Relaxed structures from a DFT study of interstitial H at the perfect screw dislocation in BN (F-43m)

They can include metastable forms and reference structures, such as a clean host or a free molecule. Learned potentials proposed many of the starting structures, and made any amorphous part.

The defect in the perfect supercell (B288HN288, net moment 1 μB), relaxed in r2SCAN:
577
Lattice="13.2641 -12.5055 0 13.2641 12.5055 0 0 0 10.2107" pbc="T T T"
B 13.264 -12.503 0
N 13.265 -10.938 -0.001
B 14.738 -10.421 -0.001
N 14.738 -8.858 -0.001
N 10.319 -8.846 0
B 11.794 -8.33 -0.001
B 16.211 -8.341 -0.001
N 7.369 -6.766 -0.001
N 11.793 -6.769 -0.001
N 16.212 -6.776 0
B 13.267 -6.25 -0.001
B 17.685 -6.262 -0.001
B 8.844 -6.247 -0.001
N 8.844 -4.687 -0.001
N 13.268 -4.688 -0.001
B 5.894 -4.166 -0.001
B 10.319 -4.167 -0.001
N 5.894 -2.606 -0.001
N 10.319 -2.606 -0.001
B 2.944 -2.085 -0.001
B 7.369 -2.086 -0.001
B 11.794 -2.086 -0.001
B 20.625 -1.997 0.014
N 2.945 -0.523 -0.001
N 7.369 -0.526 -0.001
N 11.793 -0.525 -0.001
N 16.215 -0.519 -0.001
N 20.62 -0.456 0.022
N 25.055 -0.513 -0.001
B 4.419 -0.004 -0.001
B 8.844 -0.006 -0.001
B 13.267 -0.002 -0.001
B 17.687 0.007 0
B 22.111 0.038 0.006
N 4.419 1.556 -0.001
N 8.844 1.553 0
N 13.266 1.561 -0.001
N 17.686 1.571 0
N 22.109 1.589 0.002
B 5.893 2.074 0
B 10.319 2.073 0
B 14.739 2.084 -0.001
B 19.157 2.102 0.002
B 23.585 2.101 0
N 5.892 3.632 0
N 10.32 3.631 0.002
N 14.738 3.648 -0.001
N 19.158 3.66 0
B 7.367 4.146 0.003
B 11.792 4.161 0
B 16.211 4.172 -0.001
B 20.633 4.18 0
N 7.365 5.697 0.007
N 11.791 5.725 0
N 16.21 5.734 -0.001
B 8.855 6.198 0.02
B 13.263 6.251 -0.001
B 17.684 6.257 -0.001
N 8.858 7.74 0.026
N 17.683 7.819 -0.001
B 12.528 -10.417 1.276
N 12.529 -8.854 1.276
N 16.948 -8.862 1.276
B 9.581 -8.328 1.276
B 14.002 -8.336 1.276
N 9.581 -6.767 1.276
N 14.003 -6.773 1.276
N 18.422 -6.781 1.276
B 15.477 -6.253 1.276
B 6.631 -6.247 1.276
B 11.056 -6.249 1.276
N 6.631 -4.686 1.276
N 11.056 -4.688 1.276
N 15.479 -4.69 1.275
N 19.9 -4.696 1.272
B 8.106 -4.167 1.276
B 12.531 -4.168 1.275
B 16.954 -4.17 1.274
B 21.369 -4.178 1.268
N 3.682 -2.605 1.275
N 8.107 -2.606 1.276
N 12.531 -2.606 1.275
N 16.955 -2.604 1.274
N 21.371 -2.597 1.261
B 5.157 -2.085 1.276
B 9.582 -2.086 1.276
B 14.005 -2.085 1.275
B 18.428 -2.081 1.273
B 22.84 -2.078 1.271
N 0.735 -0.52 1.276
N 5.157 -0.524 1.276
N 9.582 -0.526 1.276
N 14.004 -0.522 1.275
N 18.423 -0.513 1.277
N 22.843 -0.509 1.275
B 2.209 -0.001 1.276
B 6.632 -0.005 1.276
B 11.056 -0.006 1.276
B 15.477 0.001 1.275
B 19.891 0.033 1.286
B 24.318 0.007 1.275
N 2.21 1.562 1.276
N 6.632 1.555 1.276
N 11.056 1.555 1.276
N 15.476 1.564 1.276
N 19.892 1.587 1.284
N 24.319 1.571 1.276
B 3.684 2.08 1.276
B 8.107 2.073 1.277
B 12.529 2.08 1.276
B 16.948 2.089 1.276
B 21.369 2.102 1.279
N 8.108 3.631 1.279
N 12.529 3.643 1.276
N 16.948 3.652 1.276
N 21.37 3.66 1.277
B 9.585 4.146 1.283
B 5.158 4.16 1.276
B 14.001 4.167 1.276
B 18.421 4.177 1.277
N 9.588 5.698 1.289
N 14 5.731 1.276
N 18.421 5.738 1.276
B 6.633 6.238 1.276
B 11.055 6.243 1.278
B 15.473 6.254 1.276
N 11.05 7.813 1.274
N 15.472 7.817 1.275
B 12.523 8.336 1.275
B 16.946 8.339 1.275
N 12.522 9.901 1.274
B 13.997 10.422 1.275
N 19.163 -2.605 2.55
N 23.577 -2.603 2.55
B 20.634 -2.08 2.549
N 8.842 7.813 2.55
B 10.314 8.337 2.55
B 13.263 -12.504 2.552
N 13.264 -10.94 2.552
B 14.738 -10.421 2.552
N 10.317 -8.852 2.552
N 14.739 -8.858 2.552
B 11.792 -8.333 2.552
B 16.212 -8.339 2.552
N 7.368 -6.767 2.552
N 11.792 -6.771 2.552
N 16.214 -6.775 2.552
B 13.267 -6.252 2.552
B 17.687 -6.256 2.552
B 8.843 -6.248 2.552
N 8.844 -4.687 2.552
N 13.268 -4.689 2.552
N 17.69 -4.691 2.551
B 5.894 -4.166 2.552
B 10.319 -4.168 2.552
B 14.742 -4.169 2.551
B 19.163 -4.171 2.55
N 5.894 -2.605 2.552
N 10.319 -2.607 2.552
N 14.743 -2.606 2.551
B 2.945 -2.084 2.552
B 7.369 -2.086 2.552
B 11.794 -2.087 2.552
B 16.216 -2.084 2.551
N 2.946 -0.522 2.552
N 7.369 -0.525 2.552
N 11.794 -0.525 2.552
N 16.214 -0.52 2.552
N 20.633 -0.512 2.553
N 25.053 -0.518 2.552
B 4.42 -0.002 2.552
B 8.844 -0.006 2.552
B 13.267 -0.002 2.552
B 17.686 0.004 2.553
B 22.106 0.008 2.553
N 4.421 1.56 2.552
N 8.845 1.554 2.553
N 13.266 1.56 2.552
N 17.685 1.569 2.553
N 22.106 1.573 2.553
B 5.895 2.078 2.552
B 10.32 2.073 2.554
B 14.739 2.084 2.552
B 19.157 2.099 2.555
B 23.581 2.091 2.552
N 5.896 3.641 2.552
N 10.321 3.633 2.556
N 14.738 3.648 2.552
N 19.157 3.659 2.554
B 7.371 4.159 2.553
B 11.793 4.162 2.553
B 16.211 4.172 2.552
B 20.632 4.178 2.553
N 7.37 5.724 2.553
N 11.792 5.728 2.553
N 16.21 5.735 2.552
B 8.845 6.242 2.554
B 13.264 6.252 2.552
B 17.683 6.258 2.552
N 13.261 7.816 2.551
N 17.683 7.819 2.552
B 14.735 8.338 2.552
N 14.734 9.901 2.551
B 11.787 10.423 2.551
B 12.527 -10.418 3.828
N 12.528 -8.855 3.828
N 16.949 -8.86 3.828
B 9.58 -8.331 3.828
B 14.002 -8.336 3.828
N 9.581 -6.769 3.828
N 14.003 -6.773 3.828
N 18.424 -6.777 3.828
B 15.477 -6.253 3.828
B 6.631 -6.246 3.828
B 11.055 -6.25 3.828
N 6.631 -4.686 3.828
N 11.056 -4.689 3.828
N 15.479 -4.69 3.828
N 19.898 -4.692 3.828
B 8.106 -4.167 3.828
B 12.531 -4.168 3.828
B 16.953 -4.169 3.828
B 21.371 -4.171 3.828
N 3.682 -2.605 3.828
N 8.107 -2.606 3.828
N 12.531 -2.607 3.828
N 16.953 -2.605 3.828
N 21.37 -2.603 3.828
B 5.157 -2.085 3.828
B 9.582 -2.087 3.828
B 14.005 -2.085 3.828
B 18.426 -2.082 3.828
B 22.842 -2.081 3.828
N 0.735 -0.52 3.828
N 5.157 -0.523 3.828
N 9.582 -0.527 3.828
N 14.004 -0.523 3.828
N 18.424 -0.518 3.828
N 22.843 -0.516 3.828
B 2.209 0 3.828
B 6.632 -0.004 3.828
B 11.057 -0.006 3.828
B 15.477 0 3.828
B 19.897 0.007 3.828
B 24.316 0.004 3.828
N 2.21 1.563 3.828
N 6.633 1.558 3.828
N 11.057 1.554 3.828
N 15.475 1.564 3.828
N 19.895 1.573 3.828
N 24.317 1.568 3.828
B 3.684 2.082 3.828
B 8.107 2.076 3.828
B 12.53 2.079 3.828
B 16.948 2.089 3.828
B 21.369 2.093 3.828
N 8.108 3.639 3.828
N 12.53 3.643 3.828
N 16.947 3.652 3.828
N 21.369 3.656 3.828
B 5.159 4.164 3.828
B 9.582 4.158 3.828
B 14.002 4.168 3.828
B 18.42 4.178 3.828
N 9.581 5.724 3.828
N 14.001 5.732 3.828
N 18.42 5.739 3.828
B 6.634 6.247 3.828
B 11.054 6.25 3.828
B 15.473 6.255 3.828
N 11.051 7.815 3.828
N 15.472 7.817 3.828
B 12.524 8.337 3.828
B 16.946 8.339 3.828
N 12.524 9.901 3.828
B 13.998 10.422 3.828
B 13.263 -12.504 5.104
N 13.264 -10.94 5.104
B 14.738 -10.421 5.104
N 10.317 -8.852 5.104
N 14.739 -8.858 5.104
B 11.792 -8.333 5.104
B 16.212 -8.339 5.104
N 7.368 -6.767 5.104
N 11.792 -6.771 5.104
N 16.214 -6.775 5.104
B 13.267 -6.252 5.104
B 17.687 -6.256 5.104
B 8.843 -6.248 5.104
N 8.844 -4.687 5.104
N 13.268 -4.689 5.104
N 17.69 -4.691 5.105
B 5.894 -4.166 5.104
B 10.319 -4.168 5.104
B 14.742 -4.169 5.105
B 19.163 -4.171 5.106
N 5.894 -2.605 5.104
N 10.319 -2.607 5.104
N 14.743 -2.606 5.105
N 19.163 -2.605 5.106
N 23.577 -2.603 5.106
B 2.945 -2.084 5.104
B 7.369 -2.086 5.104
B 11.794 -2.087 5.104
B 16.216 -2.084 5.105
B 20.634 -2.08 5.107
N 2.946 -0.522 5.104
N 7.369 -0.525 5.104
N 11.794 -0.525 5.104
N 16.214 -0.52 5.104
N 20.633 -0.512 5.103
N 25.053 -0.518 5.104
B 4.42 -0.002 5.104
B 8.844 -0.006 5.104
B 13.267 -0.002 5.104
B 17.686 0.004 5.104
B 22.106 0.008 5.104
N 4.421 1.56 5.104
N 8.845 1.554 5.103
N 13.266 1.56 5.104
N 17.685 1.569 5.103
N 22.106 1.573 5.104
B 5.895 2.078 5.104
B 10.32 2.073 5.102
B 14.739 2.084 5.104
B 19.157 2.099 5.101
B 23.581 2.091 5.104
N 5.896 3.641 5.104
N 10.321 3.633 5.1
N 14.738 3.648 5.104
N 19.157 3.659 5.102
B 7.371 4.159 5.104
B 11.793 4.162 5.103
B 16.211 4.172 5.104
B 20.632 4.178 5.103
N 7.37 5.724 5.103
N 11.792 5.728 5.103
N 16.21 5.735 5.104
B 8.845 6.242 5.103
B 13.264 6.252 5.104
B 17.683 6.258 5.104
N 8.842 7.813 5.106
N 13.261 7.816 5.105
N 17.683 7.819 5.104
B 10.314 8.337 5.106
B 14.735 8.338 5.104
N 14.734 9.901 5.105
B 11.787 10.423 5.105
B 12.528 -10.417 6.38
N 12.529 -8.854 6.38
N 16.948 -8.862 6.38
B 9.581 -8.328 6.38
B 14.002 -8.336 6.38
N 9.581 -6.767 6.38
N 14.003 -6.773 6.38
N 18.422 -6.781 6.38
B 15.477 -6.253 6.38
B 6.631 -6.247 6.38
B 11.056 -6.249 6.38
N 6.631 -4.686 6.38
N 11.056 -4.688 6.381
N 15.479 -4.69 6.381
N 19.9 -4.696 6.384
B 8.106 -4.167 6.38
B 12.531 -4.168 6.381
B 16.954 -4.17 6.382
B 21.369 -4.178 6.388
N 3.682 -2.605 6.381
N 8.107 -2.606 6.38
N 12.531 -2.606 6.381
N 16.955 -2.604 6.382
N 21.371 -2.597 6.395
B 5.157 -2.085 6.381
B 9.582 -2.086 6.38
B 14.005 -2.085 6.381
B 18.428 -2.081 6.383
B 22.84 -2.078 6.385
N 0.735 -0.52 6.38
N 5.157 -0.524 6.38
N 9.582 -0.526 6.38
N 14.004 -0.522 6.381
N 18.423 -0.513 6.379
N 22.843 -0.509 6.381
B 2.209 -0.001 6.38
B 6.632 -0.005 6.38
B 11.056 -0.006 6.38
B 15.477 0.001 6.381
B 19.891 0.033 6.37
B 24.318 0.007 6.381
N 2.21 1.562 6.38
N 6.632 1.555 6.38
N 11.056 1.555 6.38
N 15.476 1.564 6.381
N 19.892 1.587 6.372
N 24.319 1.571 6.38
B 3.684 2.08 6.38
B 8.107 2.073 6.379
B 12.529 2.08 6.38
B 16.948 2.089 6.38
B 21.369 2.102 6.377
N 8.108 3.631 6.377
N 12.529 3.643 6.38
N 16.948 3.652 6.38
N 21.37 3.66 6.379
B 9.585 4.146 6.373
B 5.158 4.16 6.38
B 14.001 4.167 6.38
B 18.421 4.177 6.379
N 9.588 5.698 6.367
N 14 5.731 6.38
N 18.421 5.738 6.38
B 6.633 6.238 6.38
B 11.055 6.243 6.378
B 15.473 6.254 6.381
N 11.05 7.813 6.382
N 15.472 7.817 6.381
B 12.523 8.336 6.381
B 16.946 8.339 6.381
N 12.522 9.901 6.382
B 13.997 10.422 6.381
B 20.625 -1.997 7.642
N 20.62 -0.456 7.634
N 7.365 5.697 7.649
B 8.855 6.198 7.636
N 8.858 7.74 7.63
B 13.264 -12.503 7.656
N 13.265 -10.938 7.657
B 14.738 -10.421 7.657
N 14.738 -8.858 7.657
N 10.319 -8.846 7.656
B 11.794 -8.33 7.657
B 16.211 -8.341 7.657
N 7.369 -6.766 7.657
N 11.793 -6.769 7.657
N 16.212 -6.776 7.656
B 13.267 -6.25 7.657
B 17.685 -6.262 7.657
B 8.844 -6.247 7.657
N 8.844 -4.687 7.657
N 13.268 -4.688 7.657
N 17.691 -4.692 7.658
B 5.894 -4.166 7.657
B 10.319 -4.167 7.657
B 14.743 -4.168 7.657
B 19.169 -4.178 7.659
N 5.894 -2.606 7.657
N 10.319 -2.606 7.657
N 14.743 -2.605 7.657
N 19.174 -2.597 7.665
N 23.566 -2.597 7.664
B 2.944 -2.085 7.657
B 7.369 -2.086 7.657
B 11.794 -2.086 7.657
B 16.217 -2.083 7.658
N 2.945 -0.523 7.657
N 7.369 -0.526 7.657
N 11.793 -0.525 7.657
N 16.215 -0.519 7.657
N 25.055 -0.513 7.657
B 4.419 -0.004 7.657
B 8.844 -0.006 7.657
B 13.267 -0.002 7.657
B 17.687 0.007 7.656
B 22.111 0.038 7.65
N 4.419 1.556 7.657
N 8.844 1.553 7.656
N 13.266 1.561 7.657
N 17.686 1.571 7.656
N 22.109 1.589 7.654
B 5.893 2.074 7.656
B 10.319 2.073 7.656
B 14.739 2.084 7.657
B 19.157 2.102 7.654
B 23.585 2.101 7.656
N 5.892 3.632 7.656
N 10.32 3.631 7.655
N 14.738 3.648 7.657
N 19.158 3.66 7.656
B 7.367 4.146 7.653
B 11.792 4.161 7.656
B 16.211 4.172 7.657
B 20.633 4.18 7.656
N 11.791 5.725 7.656
N 16.21 5.734 7.657
B 13.263 6.251 7.657
B 17.684 6.257 7.657
N 13.26 7.815 7.657
N 17.683 7.819 7.657
B 10.31 8.328 7.663
B 14.734 8.337 7.657
N 14.734 9.9 7.657
B 11.785 10.424 7.659
B 12.532 -10.41 8.933
N 16.943 -8.87 8.933
N 12.532 -8.85 8.933
B 9.582 -8.326 8.933
B 14.004 -8.334 8.933
N 9.581 -6.766 8.933
N 14.004 -6.771 8.933
N 18.407 -6.806 8.933
B 15.477 -6.253 8.933
B 6.631 -6.247 8.933
B 11.056 -6.248 8.933
N 19.866 -4.766 8.933
N 6.631 -4.686 8.933
N 11.056 -4.687 8.933
N 15.48 -4.689 8.933
B 21.371 -4.63 8.934
B 8.106 -4.167 8.933
B 12.531 -4.168 8.933
B 16.955 -4.168 8.933
H 21.371 -3.344 8.933
N 3.682 -2.605 8.933
N 8.106 -2.606 8.933
N 12.531 -2.606 8.933
N 16.955 -2.603 8.933
N 21.37 -2.28 8.933
B 5.156 -2.085 8.933
B 9.581 -2.086 8.933
B 14.005 -2.084 8.933
B 18.43 -2.078 8.933
B 22.861 -1.997 8.933
N 0.735 -0.521 8.933
N 5.157 -0.525 8.933
N 9.582 -0.526 8.933
N 14.004 -0.522 8.933
N 18.425 -0.51 8.933
N 22.87 -0.457 8.933
B 2.208 -0.002 8.933
B 6.631 -0.006 8.933
B 11.056 -0.005 8.933
B 15.478 0.001 8.933
B 19.89 0.038 8.933
B 24.33 0.032 8.933
N 2.208 1.56 8.933
N 6.631 1.554 8.933
N 11.056 1.555 8.933
N 15.476 1.565 8.933
N 19.893 1.589 8.933
N 24.328 1.586 8.933
B 3.681 2.077 8.933
B 8.107 2.072 8.933
B 12.529 2.08 8.933
B 16.949 2.09 8.933
B 21.37 2.105 8.933
N 8.107 3.63 8.933
N 12.528 3.643 8.933
N 16.948 3.652 8.933
N 21.37 3.662 8.933
B 5.149 4.147 8.933
B 9.585 4.146 8.933
B 14.001 4.167 8.933
B 18.421 4.178 8.933
N 9.589 5.697 8.933
N 14 5.731 8.933
N 18.421 5.738 8.933
B 6.609 6.198 8.933
B 11.054 6.238 8.933
B 15.473 6.254 8.933
N 11.048 7.809 8.933
N 15.472 7.817 8.933
B 12.523 8.335 8.933
B 16.946 8.338 8.933
N 12.521 9.901 8.933
B 13.997 10.422 8.933
N 17.691 -4.692 10.209
B 14.743 -4.168 10.21
B 19.169 -4.178 10.208
N 14.743 -2.605 10.21
N 19.174 -2.597 10.202
N 23.566 -2.597 10.203
B 16.217 -2.083 10.209
N 13.26 7.815 10.209
B 10.31 8.328 10.204
B 14.734 8.337 10.21
N 14.734 9.9 10.209
B 11.785 10.424 10.208
